First-principles data

According to r²SCAN, Rh2CoNi (space group No. 12) has a ⟨d⟩ from the Rh site to its 12 NNs of 2.609 Å.
According to r²SCAN, Ir2Cu2Rh (space group No. 12) has a ⟨d⟩ from the Rh site to its 12 NNs of 2.642 Å.